Q: What does r²SCAN give for PdSn [Pnma] (+2% biaxial strain in the (100) plane)?
A: The longest distance from Pd to its first shell of neighbours is 3.274 Å and the strain normal to the (100) plane is -2.510 %.

Task: estimate the LDA result for Ti<sub>3</sub>C<sub>2</sub>Si MAX phase.
Answer: density of states within about 0.4 eV of the Fermi level 0.311 states/eV per atom

Task: estimate the PBEsol result for Ta<sub>3</sub>WC<sub>4</sub> [C2/c] (ε_[100] = -0.8%, uniaxial).
Answer: density of states within about 0.4 eV of the Fermi level 0.313 states/eV per atom

Task: estimate the PBEsol result for Al4PAs3 [Pmm2] (-0.8% biaxial strain in the (001) plane).
Answer: longest distance from P to its first shell of neighbours 2.390 Å and strain normal to the (001) plane 0.812 %

Q: What does PBE+D3 give for Bi<sub>6</sub>Te<sub>5</sub>Se [P3m1] (-3% isotropic strain within the (0001) plane) (remark: doubtful: the gap is so narrow that the bands may be crossed or inverted)?
A: The calculated smallest direct gap is 0.152 eV.

Q: What does GFN1-xTB (tight binding) give for Al<sub>4</sub>As<sub>3</sub>Sb [R3m] ((0001)-plane biaxial strain: +2%, cell clamped out of plane)?
A: The energy relative to the unstrained cell is 8.100 meV/atom and the mean in-plane stress, positive in tension is 2.730 GPa.

Q: What does PBE give for AuMn [Pm-3m] (remark: not the ground state)?
A: The volume is 17 Å³ per atom.

Task: estimate the PBEsol result for Ti<sub>3</sub>VWC<sub>5</sub> [R3m].
Answer: density of states within about 0.2 eV of the Fermi level 0.315 states/eV per atom

Q: What does PBE give for orthorhombic MnCoSi (shear strain of +4.5% between the [010] and [100] directions)?
A: The density of states within about 0.4 eV of the Fermi level is 0.654 states/eV per atom, the spin polarisation near the Fermi level is -24.67 %, the largest spin moment on one atom is 2.920 μB, the energy relative to the unstrained cell is 8.397 meV/atom and the shear stress is 4.974 GPa.
When unstrained MnCoSi (TiNiSi type, Pnma) is measured, the ordered moment is 2.6 μB (for Mn).

Q: What does HSE03 give for ZrGe<sub>3</sub>O<sub>8</sub> [P2/m]?
A: The calculated smallest direct gap is 2.682 eV.

Task: estimate the PBE result for Ta<sub>2</sub>Se<sub>5</sub> [Cmmm].
Answer: longest distance from Ta to its first shell of neighbours 2.665 Å

Q: What does PBE give for GeSi<sub>7</sub> [Cmm2] (pressure: 3 GPa)?
A: The volume is 21 Å³ per atom.

Q: What does SevenNet-l3i5 (machine-learned potential) give for MgZnSe<sub>2</sub> [P3m1]?
A: The elastic constant C44 is 14.53 GPa, the Poisson's ratio (Hill average) is 0.341, the longitudinal speed of sound in a polycrystal is 4.202 km/s, the transverse speed of sound in a polycrystal is 2.065 km/s and the elastic Debye temperature is 234.9 K.

Task: estimate the LDA result for Si<sub>3</sub>C<sub>2</sub> [R3m] (-3% isotropic strain within the (0001) plane).
Answer: density of states within about 0.2 eV of the Fermi level 0.122 states/eV per atom

Q: What does HSE06@PBE give for scheelite-type strontium tungsten oxide (-1.5% isotropic strain within the (001) plane)?
A: The calculated smallest direct gap is 6.285 eV.

Task: estimate the PBEsol result for AuAg<sub>2</sub>Bi<sub>2</sub> [Cmce].
Answer: density 12.23 g/cm³, mean distance to the nearest neighbour 2.875 Å, lattice constant a 10.54 Å, lattice constant b 8.573 Å, lattice constant c 4.993 Å and mean distance from the Bi site to its 9 nearest neighbours 3.190 Å